Within SevenNet-l3i5 (machine-learned potential), a neutral Nb-on-Ir antisite defect (Nb$_{Ir}$) in Ta$_{2}$NbIr in No. 131 (32-atom cell, chemical potentials of the pure elements) is found to have a ΔE$_{f}$ of 1.39 eV.